Computed values

Task: estimate the rev-vdW-DF2 result for Ca2Al2Te5 in P-3m1, no. 164.
Answer: lowest zone-center optical phonon frequency (negative if imaginary) 26.83 cm⁻¹

Task: estimate the rVV10 result for C14H12F12I2N2 in P-1, no. 2.
Answer: lowest zone-center optical phonon frequency (negative if imaginary) 29.61 cm⁻¹

Task: estimate the PET-OMat-S (machine-learned potential) result for HfNb3O6 in R-3, no. 148.
Answer: lowest zone-center optical phonon frequency (negative if imaginary) 110.6 cm⁻¹

Task: estimate the MACE-MPA-0 (machine-learned potential) result for TaCoPt2Al4 in P4/mmm.
Answer: lowest zone-center optical phonon frequency (negative if imaginary) -26.08 cm⁻¹

Q: What does PET-MAD-S 1.6 (machine-learned potential) give for HfPd9Si2 in P4/mmm, no. 123?
A: The lowest zone-center optical phonon frequency (negative if imaginary) is 24.13 cm⁻¹.

Q: What does rVV10 give for Zr2Sn2S7Se in P3m1?
A: The lowest zone-center optical phonon frequency (negative if imaginary) is 18.75 cm⁻¹.

Q: What does HSE06+D3(BJ) give for C2H4N2S2 in P21/c, no. 14 (pressurized to 2 GPa)?
A: The lowest zone-center optical phonon frequency (negative if imaginary) is 76.53 cm⁻¹.

Task: estimate the MACE-MPA-0 (machine-learned potential) result for Sr2CaB6O12 in R-3.
Answer: lowest zone-center optical phonon frequency (negative if imaginary) 103.3 cm⁻¹

Task: estimate the MACE-MPA-0+D3(BJ) (machine-learned potential) result for CaSc2O4 in Fd-3m.
Answer: lowest zone-center optical phonon frequency (negative if imaginary) 146.9 cm⁻¹

Task: estimate the MACE-MPA-0+D3(BJ) (machine-learned potential) result for CdHgZn4Se6 in P3m1, no. 156.
Answer: lowest zone-center optical phonon frequency (negative if imaginary) 17.40 cm⁻¹

Q: What does r2SCAN+D3(BJ) give for C2F6Hg2O6S2 in P-1, no. 2?
A: The lowest zone-center optical phonon frequency (negative if imaginary) is 37.45 cm⁻¹.

Q: What does PET-OMAD-S+D3(BJ) (machine-learned potential) give for gray arsenic in R-3m, no. 166 (remark: doubtful: it relaxed to a cell whose proportions differ from the given one's by over 8%)?
A: The lowest zone-center optical phonon frequency (negative if imaginary) is 146.3 cm⁻¹.

Task: estimate the PET-MAD-S 1.6 (machine-learned potential) result for Ca2Au2Cd3 in C2/m, no. 12.
Answer: lowest zone-center optical phonon frequency (negative if imaginary) 56.75 cm⁻¹

Task: estimate the MACE-MPA-0+D3(BJ) (machine-learned potential) result for SrZn7O8 in P3m1.
Answer: lowest zone-center optical phonon frequency (negative if imaginary) 69.04 cm⁻¹

Q: What does SevenNet-l3i5 (machine-learned potential) give for Ni2Cu3 in Immm, no. 71?
A: The lowest zone-center optical phonon frequency (negative if imaginary) is 87.96 cm⁻¹.

Task: estimate the SevenNet-0+D3(BJ) (machine-learned potential) result for LiTaO2 in P63/mmc, no. 194.
Answer: lowest zone-center optical phonon frequency (negative if imaginary) 41.20 cm⁻¹

Task: estimate the hybrid DFT (HSE06) result for InY2Pd3 in P4/mmm, no. 123.
Answer: lowest zone-center optical phonon frequency (negative if imaginary) 60.28 cm⁻¹

Q: What does MACE-MPA-0 (machine-learned potential) give for Sc4RhLi2Ga in R-3m, no. 166?
A: The lowest zone-center optical phonon frequency (negative if imaginary) is 97.34 cm⁻¹.

Q: What does PET-OMat-S (machine-learned potential) give for ZrRhPdAg in Pmmm, no. 47?
A: The lowest zone-center optical phonon frequency (negative if imaginary) is 120.4 cm⁻¹.

Q: What does PET-OMat-S (machine-learned potential) give for Nb3V5Ni in Imm2, no. 44?
A: The lowest zone-center optical phonon frequency (negative if imaginary) is 111.0 cm⁻¹.

Q: What does CHGNet 0.3.0 (machine-learned potential) give for MgCr2TaO6 in R3, no. 146?
A: The lowest zone-center optical phonon frequency (negative if imaginary) is -81.51 cm⁻¹.

Task: estimate the rVV10 result for Ta2Sn2S7Se in P3m1.
Answer: lowest zone-center optical phonon frequency (negative if imaginary) 17.78 cm⁻¹

Q: What does PET-OMat-S (machine-learned potential) give for Hf7Mn2 in C2/m, no. 12?
A: The lowest zone-center optical phonon frequency (negative if imaginary) is 46.76 cm⁻¹.

Task: estimate the PET-OMAD-S (machine-learned potential) result for Ti2BAs in Cmcm.
Answer: lowest zone-center optical phonon frequency (negative if imaginary) 93.45 cm⁻¹

Q: What does DFT (r2SCAN) give for RbRhS2 in R-3m?
A: The lowest zone-center optical phonon frequency (negative if imaginary) is 82.56 cm⁻¹.

Q: What does GFN1-xTB (tight binding) give for a sheet of TiS2 (+1% biaxial strain in its plane)?
A: The lowest zone-center optical phonon frequency (negative if imaginary) is 188.2 cm⁻¹.

Q: What does PET-OMat-S (machine-learned potential) give for SrCaAu2In8 in Pmm2, no. 25?
A: The lowest zone-center optical phonon frequency (negative if imaginary) is 24.48 cm⁻¹.

Task: estimate the hybrid DFT (HSE06) result for Ba4Fe in Pm-3m, no. 221.
Answer: lowest zone-center optical phonon frequency (negative if imaginary) 33.16 cm⁻¹

Task: estimate the HSE03 result for HfAgGe2 in P4/nmm, no. 129.
Answer: lowest zone-center optical phonon frequency (negative if imaginary) 71.58 cm⁻¹

Task: estimate the DFT-PBEsol result for LaCN2Cl in P21/m (-3.6% biaxial strain in the (001) plane).
Answer: lowest zone-center optical phonon frequency (negative if imaginary) 81.87 cm⁻¹, mean high-frequency relative permittivity 4.968 and orientationally averaged refractive index in the long-wavelength limit 2.229

Task: estimate the SevenNet-l3i5 (machine-learned potential) result for Sc4As3S in Cmmm, no. 65.
Answer: lowest zone-center optical phonon frequency (negative if imaginary) 87.64 cm⁻¹

Task: estimate the PET-OMat-S (machine-learned potential) result for CaCuTiH6 in F-43m, no. 216.
Answer: lowest zone-center optical phonon frequency (negative if imaginary) -280.9 cm⁻¹